DFT results

* Ca10(AsO4)6(CO3) (P1): r2SCAN shifted to the HSE06 gap long-wavelength limit of the optical refractive index n∞ 1.72, high-frequency relative permittivity 2.96, n(589 nm) 1.74, birefringence in the long-wavelength limit 0.013, birefringence Δn at 589 nm 0.014, Abbe number (νd) 57
* Y2Pt3Si5 (Ibam): DFT (r2SCAN) reflectivity at 450 nm 47 %, reflectivity at 550 nm 46 %, reflectivity at 633 nm 48 %, reflectivity at 650 nm 48 %
* TlI-type TlBr: GW (G0W0 from r2SCAN) calculated bandgap energy 3.6 eV [measured: TlBr (CsCl type, Pm-3m): band gap = 2.7 eV (approximate)]
* La3Rh7Au2 (R-3m): DFT (r2SCAN) calculated Eg^SOC 0.00 eV
* SmMoO₄F (P2₁/c): DFT (r2SCAN) mh* at 21° from [101] 2.7 m_e, hole eff. mass (b direction) 3.4 m_e, mh* at 6° from [101̄] 30 m_e
* Mg₄Ag₂Al (R3̄m): DFT (r2SCAN) Ag 4d orbital occupancy per atom 9.9, Ag 4d-band center vs. EF (occupied states) -5.69 eV, Al 3p orbital occupancy per atom 3.5, Al 3p-band center vs. EF (occupied states) -2.92 eV
* Pd₃In₂Sb₂ (P2₁/c): hybrid DFT (HSE06) calculated Eg^SOC 0.00 eV
* Hf₃Mn₃Ge₂Si (P6̄2m): DFT (r2SCAN) Hf 5d projected DOS at the Fermi level (states/eV per Hf atom) 0.47, Mn 3d projected DOS at the Fermi level (states/eV per Mn atom) 0.37, Ge 4s projected DOS at the Fermi level (states/eV per Ge atom) 0.006, Ge 4p projected DOS at the Fermi level (states/eV per Ge atom) 0.095, Si 3p projected DOS at the Fermi level (states/eV per Si atom) 0.36
* Mg₂Ga (P6̄2c): DFT (r2SCAN) 11 component of the elastic stiffness tensor in Voigt notation 93.5 GPa, 12 component of the elastic stiffness tensor in Voigt notation 32.6 GPa, 13 component of the elastic stiffness tensor in Voigt notation 39.1 GPa, 33 component of the elastic stiffness tensor in Voigt notation 63.2 GPa, 44 component of the elastic stiffness tensor in Voigt notation 27.1 GPa
* BaSrMgSbAs (Cmc2₁): r2SCAN+rVV10 DOS effective mass md* of the conduction band 0.64 m_e, effective conduction band density of states (300 K) 1.3e+19 per cm³, energy separation to the next conduction band 0.43 eV, effective mass of a hole (m*h) 0.59 m_e, hole DOS mass mdh 0.85 m_e, effective density of states for holes at room temperature 2e+19 per cm³
* CaIrPd (Imma): DFT (r2SCAN) imaginary part of the dielectric constant due to interband transitions at 3 eV 10, imaginary part of the dielectric constant due to interband transitions at 5 eV 5.3
* Zr4InGeN2 (P-6m2): DFT (r2SCAN) mean atomic volume 17 Å3/atom
* Cs2PaBr5Cl (I4mm): r2SCAN+rVV10 energy above the convex hull 3 meV/atom, energy of cohesion 3.94 eV per atom, crystallographic density Dx 4.68 g/cc, energy of formation including the spin-orbit interaction -2.035 eV per atom
* YB₂C₂ (I4/mcm): DFT (r2SCAN) 400–700 nm absorption cross section per volume of a sphere in water in the small-particle limit 19 μm²/μm³, 700–1350 nm absorption cross section per volume of a sphere in water in the small-particle limit 22 μm²/μm³
* CsAlH₂ (Cmcm): r2SCAN shifted to the HSE06 gap calculated E_onset − Eg 0.00 eV, direct absorption edge (α = 10 μm⁻¹) 1.59 eV, photovoltaic efficiency limit of a 0.5 μm film from direct optical transitions 33.1 %
* MgScNpO6 (P-31c): r2SCAN + SOC spin-orbit-induced spin splitting in the valence band 0.00 meV, spin-splitting parameter α of the valence band 0.00 eV Å, conduction-electron spin splitting 0.00 meV, spin-splitting parameter α of the conduction band 0.00 eV Å
* AgNb3VS8 (R3m): r2SCAN+rVV10 11 component of the elastic stiffness tensor in Voigt notation 179 GPa, 12 component of the elastic stiffness tensor in Voigt notation 52.6 GPa, 13 component of the elastic stiffness tensor in Voigt notation 14.3 GPa, 33 component of the elastic stiffness tensor in Voigt notation 67.3 GPa, 44 component of the elastic stiffness tensor in Voigt notation 15.0 GPa, 14 component of the elastic stiffness tensor in Voigt notation 3.0 GPa
* NaAlSbH (R3̄m): hybrid DFT (HSE06) calculated smallest valence-to-conduction band separation at the same k-point 2.73 eV, calculated Eg^SOC 1.94 eV, calculated smallest same-k valence-to-conduction gap with SOC 2.53 eV
* AuAs2 (Pa-3): DFT (r2SCAN) imaginary part of the dielectric constant due to interband transitions at 3 eV 17, imaginary part of the dielectric constant due to interband transitions at 5 eV 8.0
* Zr₆CrRu₅ (Immm): DFT (r2SCAN) plasma frequency 3.54 eV, √⟨v_F²⟩ 4.27 ×10⁵ m/s, resistivity–mean free path product (ρλ) 20.3 ×10⁻¹⁶ Ω m², minimum plasma frequency 3.43 eV, maximum plasma frequency 3.65 eV, ρλ along the most favorable axis 18.2 ×10⁻¹⁶ Ω m²
* Ba₂Pd₂Al (R3̄m): r2SCAN+rVV10 ρλ along the worst axis 61.0 ×10⁻¹⁶ Ω m², charge-current spin polarization Pj 10 %
* Y₃Mg₃RhCuAl (P6̄): DFT (r2SCAN) reflectivity at 450 nm 56 %, reflectivity at 550 nm 59 %, reflectivity at 633 nm 63 %, reflectivity at 650 nm 62 %
* Ni3Pt4Sb (I4/mmm): DFT (r2SCAN) optical dielectric constant (real part, 633 nm) -5.7, ε2 at 633 nm 27
* VMo₄Cr (P4/mmm): DFT (r2SCAN) ΔEf 0.0 eV per atom